Computed values

## Tl5BiSe4(110) surface in C2/m, no. 12, 8.3 Å film
r2SCAN results
ionization potential: 4.81 eV

## ordered Cd0.5Zn0.5S(010) surface in Cm, no. 8, 3.9 Å film
r2SCAN results
ionization potential: 6.24 eV

## Rb5Cl4I in C2/m, (010) surface, 9.4 Å film
r2SCAN results
ionization potential: 5.44 eV

## Sr2V2O7 (strontium pyrovanadate), (110) film, about 12 Å thick (on the ordered crystal's own axes), with Se for the outermost O
r2SCAN results
ionization potential: 6.54 eV

## GaAl3BAs5(100) surface in Imm2, no. 44, 7.7 Å film
LDA results
ionization potential: 5.05 eV

## BiSb3S3Te3 in Pm, no. 6, sheet, 2 layers
rVV10 results
remark: doubtful
ionization potential: 5.19 eV

## SrHOBr(010) surface in C2/m, no. 12, 10.6 Å film
r2SCAN results
ionization potential: 5.99 eV

## Ca4N2BrI(11-20) surface in R-3m, no. 166, 9.3 Å film
r2SCAN results
ionization potential: 3.41 eV

## SrSnS3(11-20) surface in R-3, no. 148, 13.6 Å film
MS0 results
ionization potential: 6.09 eV

## Ag2ClBr in Fmm2, (010) surface, 5.9 Å film
HSE06 results
ionization potential: 6.87 eV

## MnO2 in I4/m, (110) surface, 20.6 Å film
r2SCAN results
remark: not the ground state
ionization potential: 7.39 eV

## NaLiTe in Pnma, (001) surface, 8.3 Å film
HSE06 results
ionization potential: 4.43 eV

## RbNiInCl6(11-20) surface in P312, no. 149, 9.5 Å film
r²SCAN+rVV10 results
ionization potential: 6.99 eV

## Li2PbO3 (lithium metaplumbate) in C2/c, no. 15, (010) surface plane, 9.3 Å film
r2SCAN results
ionization potential: 5.63 eV

## CuAlSTe(010) surface in Cc, no. 9, 15.9 Å film
HSE06 results
ionization potential: 5.89 eV

## ordered PbSe0.5Te0.5(101) surface in I41/amd, no. 141, 11.2 Å film
HSE06 results
ionization potential: 4.76 eV